Computed values

iseite (Mn2Mo3O8) (structure from r2SCAN with a Hubbard U correction) was studied in DFT-HSE06, where its calculated least direct gap equals 2.64 eV. Experimentally, CsTbCdSe3 (Cmcm) has a band gap of 2.6 eV (single crystal, (001) face). CsTbCdSe3 [Cmcm] was studied in HSE06+D3 (remark: 4f levels left out), where its calculated least direct gap equals 3.14 eV.